## TiTaWSi6 (P2)
r2SCAN results
average of the 10 shortest interatomic distances from the W site: 2.661 Å